[PBE] Mo3 W1 (space group R-3m, rhombohedral), -1.2% uniaxial strain parallel to [1-100]: average transverse strain = 0.375 %
[PET-OMAD-S (machine-learned potential)] Al1 In1 N3 Y1 (space group P-3m1, trigonal), P-3m1 configuration, 33% heteroatomic pairs: Hill-averaged shear modulus G_H = 89.70 GPa, VRH-averaged elastic modulus E = 231.4 GPa, highest Γ-point phonon frequency of the simulation cell = 637.0 cm-1, energy per atom referenced to the P3m1 atomic arrangement = -0.455 meV per atom, isotropic Poisson ratio (VRH) = 0.290, polycrystalline longitudinal elastic wave velocity v_l = 6.852 km s⁻¹